{"compound": "Os₃PtAl₄", "space_group": "P4/mmm", "method": "r2SCAN", "modulus of rigidity [GPa]": 110, "modulus of elasticity [GPa]": 286}
{"compound": "Co₃Ir₂", "space_group": "C2/m", "method": "r2SCAN", "modulus of rigidity [GPa]": 103, "modulus of elasticity [GPa]": 267}
{"compound": "ErHgIn2", "space_group": "Cmcm", "method": "r2SCAN+rVV10", "modulus of rigidity [GPa]": 27, "modulus of elasticity [GPa]": 71}
{"compound": "Ba₂Zr₅O₉", "space_group": "P4/mmm", "method": "r2SCAN", "modulus of rigidity [GPa]": 79, "modulus of elasticity [GPa]": 204}
{"compound": "Sr₅Bi₃O", "space_group": "I4/mcm", "method": "r2SCAN+rVV10", "modulus of rigidity [GPa]": 26, "modulus of elasticity [GPa]": 62}
{"compound": "Cu₂ZnGeTe₂S₂", "space_group": "C2", "method": "r2SCAN+rVV10", "modulus of rigidity [GPa]": 31, "modulus of elasticity [GPa]": 81}
{"compound": "Sr₄LaO(BO₃)₃", "space_group": "Cm", "method": "r2SCAN", "modulus of rigidity [GPa]": 33, "modulus of elasticity [GPa]": 87}
{"compound": "CsCl-type TlI", "space_group": "Pm-3m", "method": "r2SCAN+rVV10", "modulus of rigidity [GPa]": 11, "modulus of elasticity [GPa]": 28}